Computed values

| Crystal | Space group | Method | Remark | Formation enthalpy [eV atom⁻¹] |
|---|---|---|---|---|
| tetragonal Ti3HfZn4 | P4/mmm, #123 | PBEsol | - | -0.2 |
| tetragonal CaGaIn5 | P4/mmm, #123 | HSE06 | doubtful: it includes the strain energy of another functional's geometry | -0.2 |
| orthorhombic CuSbTe | Pnma, #62 | PBEsol | - | 0.0 |
| monoclinic Ga3AlSb4 | Pm, #6 | PET-OMat-S (machine-learned potential) | - | -0.1 |
| tetragonal SrCa3Au2Sb2 | P-4m2, #115 | LDA | - | -1.0 |
| tetragonal HfWGeSi3 | P4mm, #99 | PBEsol | - | -0.4 |
| Al3PAs2 | Imm2 | PET-OMat-S (machine-learned potential) | - | -0.5 |
| monoclinic Al3Ga2NPAs3 | Cm, #8 | PET-OMat-S (machine-learned potential) | - | -0.4 |